Simulation summary

Compound & Symmetry & Functional & Result \\
\hline
titanium carbide Ti$_{2}$C & P-3m1, trigonal & DFT-r2SCAN & unit cell dimension a 3.059 Å; lattice parameter c 4.915 Å \\
Fe$_{2}$Co$_{3}$Pt$_{4}$ intermetallic & C2/m, monoclinic & PET-OMat-S (machine-learned potential) & formation enthalpy -0.14 eV/atom \\